According to DFT (PBEsol), Ga substituting for Fe (site 2 of 2) in FeCoSi in P-3m1 (under -1.2% of biaxial strain in the (0001) plane (on the ordered crystal's own axes), 25% Ga) has a DOS within ~0.4 eV of EF of 0.675 states/eV per atom, a DOS spin polarization near EF of 2.77 %, a total spin moment per cell of 6.909 Bohr magnetons and a highest spin magnetic moment among all atomic sites of 2.688 Bohr magnetons.